First-principles data

Task: estimate the r2SCAN result for the vacancy-carbon pair (VN–CGa) in wurtzite gallium mononitride [No. 186] (remark: C_Ga–v_N can rearrange into a lower defect).
Answer: lowest energy found relative to the nearest pair (charge +4, 3.74 Å apart) 2.06 eV and lowest energy found relative to the nearest pair (charge +4, 4.54 Å apart) 1.87 eV

Task: estimate the r2SCAN result for Mg on Ti's site next to a vacancy of O in rutile TiO2 [P42/mnm] (remark: sensitive to the host's soft mode).
Answer: lowest energy found relative to the nearest pair (charge 0, 3.49 Å apart) 0.36 eV, lowest energy found relative to the nearest pair (charge 0, 3.56 Å apart) 0.25 eV, lowest energy found relative to the nearest pair (charge 0, 4.08 Å apart) 0.45 eV, lowest energy found relative to the nearest pair (charge 0, 4.52 Å apart) 0.22 eV and lowest energy found relative to the nearest pair (charge 0, 4.57 Å apart) 0.31 eV

Task: estimate the r2SCAN result for the nitrogen-lutetium pair (NO–LuHf) in baddeleyite-type hafnium(IV) oxide.
Answer: lowest energy found relative to the nearest pair (charge -2, 3.84 Å apart) -0.20 eV, lowest energy found relative to the nearest pair (charge -2, 4.02 Å apart) -0.20 eV, lowest energy found relative to the nearest pair (charge -2, 4.24 Å apart) -0.20 eV, lowest energy found relative to the nearest pair (charge -2, 4.36 Å apart) -0.21 eV, lowest energy found relative to the nearest pair (charge -2, 4.45 Å apart) -0.19 eV and lowest energy found relative to the nearest pair (charge -2, 4.49 Å apart) -0.12 eV

Task: estimate the r2SCAN result for the zinc-tin pair (ZnIn–SnIn) in zinc-blende indium monophosphide.
Answer: lowest energy found relative to the nearest pair (charge 0, 5.91 Å apart) 0.08 eV

Task: estimate the r2SCAN result for Ga on Si's site next to Mg on Si's site in 4H-SiC [P63mc].
Answer: lowest energy found relative to the nearest pair (charge -3, 4.36 Å apart) -0.44 eV

Task: estimate the r2SCAN result for P on Ge's site next to Si on Ge's site in diamond-cubic Ge [Fd-3m].
Answer: lowest energy found relative to the nearest pair (charge +1, 4.01 Å apart) 0.02 eV, lowest energy found relative to the nearest pair (charge +1, 4.71 Å apart) 0.00 eV and lowest energy found relative to the nearest pair (charge +1, 5.68 Å apart) 0.01 eV

Q: What does r2SCAN give for Na on Cu's site next to Zn on Cu's site in Cu2O [Pn-3m]?
A: The lowest energy found relative to the nearest pair (charge +1, 4.25 Å apart) is 0.05 eV.

Q: What does r2SCAN give for the germanium-calcium pair (GeZr–CaZr) in baddeleyite (zirconium(IV) oxide)?
A: The lowest energy found relative to the nearest pair (charge -2, 4.56 Å apart) is 0.42 eV.

Q: What does r2SCAN give for a fluorine divacancy (VF–VF) in cubic calcium difluoride?
A: The lowest energy found relative to the nearest pair (charge +2, 3.85 Å apart) is -0.33 eV and the lowest energy found relative to the nearest pair (charge +2, 4.71 Å apart) is -0.44 eV.

Task: estimate the r2SCAN result for the sulfur-copper pair (SAs–CuGa) in zinc-blende gallium monoarsenide [No. 216].
Answer: lowest energy found relative to the nearest pair (charge -1, 4.7 Å apart) 0.44 eV

Task: estimate the r2SCAN result for the nitrogen-magnesium pair (NP–MgGa) in zinc-blende gallium monophosphide.
Answer: lowest energy found relative to the nearest pair (charge -1, 4.52 Å apart) 0.83 eV

Task: estimate the r2SCAN result for Mg on Ga's site next to Zn on Ga's site in beta-Ga2O3 [C2/m].
Answer: lowest energy found relative to the nearest pair (charge -2, 4.47 Å apart) -0.11 eV

Q: What does r2SCAN give for the beryllium-beryllium pair (BeAl–BeAl) in wurtzite aluminium nitride?
A: The lowest energy found relative to the nearest pair (charge -2, 4.37 Å apart) is -0.23 eV.

Task: estimate the r2SCAN result for the gallium-bismuth pair (GaSi–BiSi) in diamond cubic elemental silicon.
Answer: lowest energy found relative to the nearest pair (charge 0, 3.85 Å apart) 0.34 eV, lowest energy found relative to the nearest pair (charge 0, 4.52 Å apart) 0.35 eV and lowest energy found relative to the nearest pair (charge 0, 5.45 Å apart) 0.41 eV

Task: estimate the r2SCAN result for the tin-silicon pair (SnIn–SiIn) in bixbyite diindium trioxide [No. 206].
Answer: lowest energy found relative to the nearest pair (charge +2, 5.08 Å apart) 0.17 eV and lowest energy found relative to the nearest pair (charge +2, 5.13 Å apart) 0.10 eV

Q: What does r2SCAN give for the fluorine-aluminum pair (FO–AlGa) in indium gallium zinc oxide (InGaZnO₄) [No. 10] (ordered alloy)?
A: The lowest energy found relative to the nearest pair (charge +1, 3.83 Å apart) is 0.09 eV, the lowest energy found relative to the nearest pair (charge +1, 4.61 Å apart) is 0.07 eV and the lowest energy found relative to the nearest pair (charge +1, 4.78 Å apart) is 0.09 eV.

Task: estimate the r2SCAN result for the vacancy-oxygen pair (VS–OS) in 2H-tungsten(IV) sulfide.
Answer: lowest energy found relative to the nearest pair (charge 0, 4.44 Å apart) 0.13 eV and lowest energy found relative to the nearest pair (charge 0, 4.74 Å apart) 0.04 eV

Task: estimate the r2SCAN result for the boron-arsenic pair (BGe–AsSi) in zinc-blende SiGe [No. 216] (ordered alloy).
Answer: lowest energy found relative to the nearest pair (charge 0, 4.6 Å apart) 0.00 eV

Task: estimate the r2SCAN result for the oxygen-oxygen pair (OS–OS) in 2H-moly disulfide [No. 194].
Answer: lowest energy found relative to the nearest pair (charge 0, 4.44 Å apart) 0.23 eV and lowest energy found relative to the nearest pair (charge 0, 4.77 Å apart) 0.21 eV

Q: What does r2SCAN give for the vacancy-tellurium pair (VGa–TeAs) in CuAu-type InGaAs₂ (ordered alloy)?
A: The lowest energy found relative to the nearest pair (charge -2, 4.84 Å apart) is 0.53 eV and the lowest energy found relative to the nearest pair (charge -2, 5.01 Å apart) is 0.54 eV.

Task: estimate the r2SCAN result for the zirconium-silicon pair (ZrAl–SiAl) in corundum (aluminum(III) oxide).
Answer: lowest energy found relative to the nearest pair (charge +2, 3.85 Å apart) 0.05 eV